First-principles data

When CoRu3Nb2 (space group R-3m, rhombohedral) is calculated with HSE06 hybrid DFT, the theoretical band gap is 0.00 eV.

When MoWTaAg (space group Pmmm, orthorhombic) is calculated with DFT (PBEsol) (remark: without LO-TO splitting), the highest zone-center phonon frequency is 244 cm⁻¹.

We ran AM05 on ZrGeO4 (space group I41/a) and found that its mean electronic relative permittivity is 4.893, its long-wavelength refractive index (mean over directions) is 2.212 and its birefringence (extraordinary less ordinary index) is -0.060.

We ran r2SCAN meta-GGA on Cu2Sr2SSeF2 (space group P4mm, tetragonal) and found that its mean electron effective mass is 0.32 electron masses.

We ran r2SCAN meta-GGA on NaAlAsH (space group P63mc) (at 12 GPa) (remark: without LO-TO splitting) and found that its highest zone-center phonon frequency is 1855 cm⁻¹.

When ordered AlAs0.6Sb0.4 (space group R3m, rhombohedral) is calculated with DFT (PBEsol), the elastic constant C13 is 33.73 GPa, the elastic constant C33 is 124.3 GPa, the elastic constant C44 is 30.03 GPa, the Poisson's ratio (Hill average) is 0.269, the Vickers hardness (empirical estimate) is 5.168 GPa and the longitudinal speed of sound in a polycrystal is 5.231 km/s.

We ran r2SCAN meta-GGA on ordered Cs1.5Rb0.5Te (space group P-4m2, tetragonal) (-0.75% biaxial strain in the (001) plane) and found that its energy relative to the unstrained cell is 0.371 meV/atom and its mean in-plane stress, positive in tension is -0.136 GPa.

When LaNiCuGa (space group R3m) (-3% uniaxial strain along [1-100]) is calculated with HSE03, the volume is 19.0 Å³ per atom.